Calculated properties

With transition-state theory on rev-vdW-DF2//r2SCAN+rVV10 (no better than guessing on published processes), we obtain for the initial uptake of HfCl4 after the inhibitor benzaldehyde (100 Pa; a layer with a one-molecule gap in each cell wherever it stays) on clean ruthenium (0001) versus OH-terminated amorphous HfO2 (6.7 OH/nm²) (precursor supplied at 10 Pa) (remark: this method missed its lab check on sticking probabilities; first steps on ideal surfaces, not a film's selectivity; one patch of a glass that a learned potential made; this approach missed its lab check on selectivity; uptake on HfO2 may be too high; uptake on Ru(0001) may be too high) a lg of the substrate-to-substrate uptake rate ratio, Ru(0001) divided by HfO2, T = 150 °C of -0.4.